DFT results

| compound | case | theory | remark | O 1s binding energy shift in the initial-state approximation, relative to the O mean in the pristine film [eV] | initial-state O 1s core-level shift (CLS) from the same atom's binding energy in the pristine structure [eV] |
|---|---|---|---|---|---|
| amorphous InGaZnO4 of low density (4.75 g/cm³) | O atom (bonded to 1 In, 1 Ga and 1 Zn; 2.84 Å from the defect) at an O vacancy (charge +2; the missing O was bonded to 2 In and 1 Ga; nearest metals In at 1.9 Å, In at 2.5 Å, Ga at 2.7 Å, Ga at 3.4 Å and In at 3.8 Å) | r²SCAN | not checked against measurements; a learned potential made the glass; without the cell's charged background, about 0.2 eV higher per unit of positive charge; with the core hole its sign may differ | 0.48 | 0.12 |